According to PW91, Ir3O8 in Cmmm has a DOS within ~0.4 eV of E_F of 0.717 states/eV per atom.

According to PBEsol, 2H-SiC in P6_3mc ((0001) biaxial strain, ε = +2%) has a perpendicular strain ε_⊥ along the (0001) normal of -0.394 %.

At the LDA level, tetragonal Na2MgZnAs2 in P-4m2 ((001) biaxial strain, ε = +1%) shows a cell volume per atom of 20.5 A^3/atom.

At the PBEsol level, tetragonal HfTiZr2O8 in P-42m (+3% uniaxial deformation along [001]) shows a calculated smallest valence-to-conduction band gap at the same k-point of 3.477 eV.

As measured, Ge (Fd-3m) has a transverse speed of sound of 3.18 km/s (298 K, quasi-isotropic). As measured, Ge (diamond, Fd-3m) has a Debye temperature of 374 K (300 K). At the PET-OMAD-S (machine-learned potential) level, R8 Ge in R-3 shows a transverse sound velocity v_t of the polycrystalline aggregate of 2.494 km s⁻¹ and a Debye characteristic temperature from elastic data of 301.3 K.

At the PBE level, spinel ZnGa2O4 shows a calculated bandgap energy of 2.54 eV.

At the HSE06 level, 1T-VTe2 in P-3m1 shows a net spin moment of 0.51 μ_B/atom.

At the MACE-MPA-0 (machine-learned potential) level, Pd2Pt3 in R-3m shows a cell volume per atom of 15.5 A^3/atom.